Simulation summary

| compound | space group | system | functional | remark | activation energy of diffusion at a fixed vacancy concentration [eV] |
|---|---|---|---|---|---|
| Ni2Si | Pnma | Ir migration by the vacancy mechanism, on Ni's site, paired with a vacancy of Ni, axes b < a < c | RPBE on r2SCAN geometries | the same calculation in r2SCAN missed its lab check | 1.12 |
| titanium diboride | #191 | vacancy-mediated potassium diffusion, replacing titanium, with a titanium-site vacancy as its partner | PBEsol on r2SCAN geometries | the same calculation in r2SCAN missed its lab check; may not be converged with the cell's size | 5.42 |
| Ni2Al3 | #164 | vacancy-mediated tin diffusion, initial configuration Sn on Ni site plus V(Ni), ground-state pair has Sn shifted to the Al site | DFT (r2SCAN) | this method missed its lab check; an upper bound | 1.51 |
| zirconium diboride | #191 | vacancy-mediated gallium diffusion, replacing zirconium, with a zirconium-site vacancy as its partner | DFT (r2SCAN) | this method missed its lab check; may not be converged with the cell's size | 4.22 |
| molybdenum monocarbide | #187 | vacancy-mediated zinc diffusion, replacing molybdenum, with a molybdenum-site vacancy as its partner | DFT (r2SCAN) | this method missed its lab check | 2.11 |
| ruthenium monosilicide | #221 | vacancy-mediated potassium diffusion, replacing ruthenium, with a ruthenium-site vacancy as its partner | PBEsol on r2SCAN geometries | the same calculation in r2SCAN missed its lab check; may not be converged with the cell's size; an upper bound | 2.99 |
| Ti3SiC2 | P63/mmc | Mn migration by the vacancy mechanism, on Si's site, paired with a vacancy of Si | RPBE on r2SCAN geometries | the same calculation in r2SCAN missed its lab check | 0.78 |
| titanium disilicide | #63 | vacancy-mediated gallium diffusion, substituting for Si, with an Si vacancy partner, cell setting a < c < b | optB86b-vdW on r2SCAN geometries | the same calculation in r2SCAN missed its lab check | 0.69 |
| TiSi | Pnma | Ir migration by the vacancy mechanism, on Ti's site, paired with a vacancy of Ti, axes b < c < a | DFT (r2SCAN) | this method missed its lab check | 2.73 |
| Ti2N | P42/mnm | In migration by the vacancy mechanism, on Ti's site, paired with a vacancy of Ti | DFT (r2SCAN) | this method missed its lab check | 1.33 |
| Mo3Al | #223 | vacancy-mediated palladium diffusion, replacing molybdenum, with a molybdenum-site vacancy as its partner | PBEsol on r2SCAN geometries | the same calculation in r2SCAN missed its lab check; an upper bound | 2.42 |
| ScAl | Pm-3m | Ga migration by the vacancy mechanism, on Al's site, paired with a vacancy of Al | RPBE on r2SCAN geometries | the same calculation in r2SCAN missed its lab check; the whole cell distorts, so it may depend on the cell's size; an upper bound | 2.34 |
| iridium monosilicide | #62 | vacancy-mediated ruthenium diffusion, at an Ir lattice site with a paired Ir vacancy, cell axes ordered b < a < c | RPBE on r2SCAN geometries | the same calculation in r2SCAN missed its lab check; an upper bound | 2.56 |
| ruthenium aluminide | #221 | vacancy-mediated silicon diffusion, initial configuration Si on Ru site plus V(Ru), ground-state pair has Si shifted to the Al site | RPBE on r2SCAN geometries | the same calculation in r2SCAN missed its lab check | 0.83 |